First-principles data

PBE0-D3(BJ)//ωB97X-D3(BJ) predicts that the gas-phase dissociative ionization e⁻ + Si(vinyl)2 → Si(vinyl)⁺ + C2H3 + 2 e⁻ (remark: not checked against measurements) has a thermochemical threshold energy at 0 K of 10.37 eV.
r2SCAN-D4//ωB97X-D3(BJ) predicts that the gas-phase dissociative electron attachment e⁻ + GaCl2(NMe3) → GaCl(NMe3) + Cl⁻ (remark: not checked against measurements) has a thermochemical threshold energy at 0 K of -0.70 eV.
B2GP-PLYP-D3(BJ)//ωB97X-D3(BJ) gives the gas-phase dissociative electron attachment e⁻ + Ru(acac) → Ru⁻ + acac (acac: acetylacetonato) (remark: not checked against measurements; a ground state's spin is unsure; an atom's spin-orbit lowering may be too small) a thermochemical threshold energy at 0 K of 2.52 eV.
r2SCAN-D4//ωB97X-D3(BJ) gives the gas-phase dissociative ionization e⁻ + SnCl2(C2H4) → SnCl(C2H4)⁺ + Cl + 2 e⁻ (remark: not checked against measurements) a thermochemical threshold energy at 0 K of 10.58 eV.
PBE0-D3(BJ)//ωB97X-D3(BJ) predicts that the gas-phase ion-pair dissociation e⁻ + FeOCl2 → FeOCl⁺ + Cl⁻ + e⁻ (remark: not checked against measurements) has a thermochemical threshold energy at 0 K of 9.17 eV.
ωB97M-V//ωB97X-D3(BJ) gives the ionizing collision of an electron with a free MnF2 molecule producing MnF + F⁺ + 2e (remark: not checked against measurements) a thermochemical threshold energy at 0 K of 23.01 eV.
r2SCAN-D4//ωB97X-D3(BJ) predicts that the gas-phase dissociative ionization e⁻ + TaF5(SMe2) → TaF5⁺ + Me2S + 2 e⁻ (remark: not checked against measurements) has a thermochemical threshold energy at 0 K of 14.32 eV.
r2SCAN-D4//ωB97X-D3(BJ) gives the process e⁻ + BH2(AsH3) → BH2⁻ + AsH3 (DEA, gas phase) (remark: not checked against measurements; a ground state's spin is unsure; the neutral has a lower form) a thermochemical threshold energy at 0 K of 0.73 eV.